Computed values

* AuAg2PdIn [R3m], -3.6% biaxial strain in the (0001) plane, other dimensions held: r2SCAN+rVV10 near-Fermi-level density of states (DOS, window half-width ≈ 0.2 eV) 0.273 states/eV per atom
* Zr2Ag [I4/mmm]: PBEsol near-Fermi-level density of states (DOS, window half-width ≈ 0.2 eV) 0.618 states/eV per atom, mean Fermi speed 4.096 10⁵ m/s
* Zn3Sb2 [Pn-3m], external pressure of 4.5 GPa: SCAN (remark: doubtful) near-Fermi-level density of states (DOS, window half-width ≈ 0.2 eV) 0.245 states/eV per atom
* Cu3Ni [Pmm2]: RPBE near-Fermi-level density of states (DOS, window half-width ≈ 0.2 eV) 0.538 states/eV per atom
* Al2AgTi [P4/mmm], external pressure of 4.5 GPa: revPBE near-Fermi-level density of states (DOS, window half-width ≈ 0.2 eV) 0.480 states/eV per atom, mean Fermi speed 4.584 10⁵ m/s
* AlHf4GeC2 [P-6m2], cell parameters taken from Ti4AlGeC2: SCAN near-Fermi-level density of states (DOS, window half-width ≈ 0.2 eV) 0.320 states/eV per atom
* HfWN2 [P-3m1]: r2SCAN+rVV10 near-Fermi-level density of states (DOS, window half-width ≈ 0.2 eV) 0.192 states/eV per atom, mean Fermi speed 4.412 10⁵ m/s
* SnAgLi2 [F-43m]: PBEsol near-Fermi-level density of states (DOS, window half-width ≈ 0.2 eV) 0.259 states/eV per atom, mean Fermi speed 10.27 10⁵ m/s
* ReSnS4 [P-6m2]: PBE near-Fermi-level density of states (DOS, window half-width ≈ 0.2 eV) 0.381 states/eV per atom
* SbB3N4 [P-6m2], cell parameters taken from AlB3N4: LDA near-Fermi-level density of states (DOS, window half-width ≈ 0.2 eV) 0.193 states/eV per atom
* CoFe7 [Im-3m]: r2SCAN near-Fermi-level density of states (DOS, window half-width ≈ 0.2 eV) 0.672 states/eV per atom, spin polarisation near the Fermi level -63.19 %, maximum site-projected spin moment 2.735 Bohr magnetons
* RuMo [P-6m2]: TPSS near-Fermi-level density of states (DOS, window half-width ≈ 0.2 eV) 0.883 states/eV per atom, mean Fermi speed 5.152 10⁵ m/s
* Pt2Fe [P-3m1]: PW91 near-Fermi-level density of states (DOS, window half-width ≈ 0.2 eV) 0.793 states/eV per atom, mean Fermi speed 4.924 10⁵ m/s, spin polarisation near the Fermi level -34.81 %, maximum site-projected spin moment 3.009 Bohr magnetons
* PtVS4 [P2/m]: PBE+rVV10L near-Fermi-level density of states (DOS, window half-width ≈ 0.2 eV) 0.434 states/eV per atom, spin polarisation near the Fermi level 74.26 %, maximum site-projected spin moment 1.141 Bohr magnetons
* MoW4N5 [Cm], uniaxially strained by -1% along [100]: PBE near-Fermi-level density of states (DOS, window half-width ≈ 0.2 eV) 0.535 states/eV per atom, E_strain 1.338 meV/atom, uniaxial stress (+ tensile, − compressive) -4.111 GPa
* InAu2Pd [P3m1], external pressure of 8 GPa: revTPSS near-Fermi-level density of states (DOS, window half-width ≈ 0.2 eV) 0.352 states/eV per atom, mean Fermi speed 7.747 10⁵ m/s